DFT results

| formula | system | functional | remark | Nb-F separation at the saddle point (bond formed in the reaction) [angstrom] | Nb-F distance at the transition state, a bond that the reaction breaks, shorter of two [angstrom] | Nb-F interatomic distance at the saddle point, longer of two bonds the reaction breaks [angstrom] | lower limit of the imaginary vibrational frequency at the transition state [cm-1] |
|---|---|---|---|---|---|---|---|
| Nb(110) at a terrace loading of 0.8 F/nm² | etch step *NbOF2 + *F → NbOF3(g) (the Nb is an adatom, and takes F from the terrace), A = 1.23 nm² per surface cell | r2SCAN+rVV10 | the saddle may be that of another motion | 2.30 | 2.20 | 3.67 | 47 |